## KNa$_{3}$BaP$_{2}$ (potassium sodium barium phosphide) in R3m, #160
r2SCAN+rVV10 results
density: 2.70 g/cm³
energy above competing phases: 48 meV/atom
cohesive energy: 2.58 eV/atom

## KNa$_{2}$B$_{3}$O$_{6}$ in Cc, #9
r²SCAN results
electronic permittivity: 2.35
lowest optical vibration: 72 cm⁻¹
highest vibration at Γ, with the longitudinal shift: 1568 cm⁻¹
polar coupling factor 1/ε∞ − 1/ε0: 0.286

## Zr3HgN in Pm-3m
r²SCAN results
largest atomic moment: 0.08 μB
magnetisation: 0.07 T
size of the spin polarisation at Fermi level: 8 %

## SrMo$_{2}$O$_{6}$ (strontium molybdenum oxide) in Fm$\bar{3}$m, #225
r2SCAN, from the optical spectrum results
plasma energy of the free electrons: 5.21 eV

## KNaBe$_{2}$F$_{6}$ (potassium sodium beryllium fluoride) in Cm, #8
HSE06 results
calculated band gap: 8.96 eV

## Li$_{2}$CuSi$_{2}$ (lithium copper silicide) in I4$_{1}$/amd, #141
GGA-PBEsol results
resistivity at 300 K of a square wire 8 nm wide: 25.6 μΩ cm

## CsMgTaO$_{4}$ (cesium magnesium tantalum oxide) in Pna2$_{1}$, #33
r²SCAN results
remark: without LO-TO splitting
top optical phonon: 938 cm-1

## K$_{5}$(CN$_{2}$)$_{2}$(N$_{3}$) in I4/mmm, #139
r2SCAN+rVV10 results
net moment: 0.00 μB/atom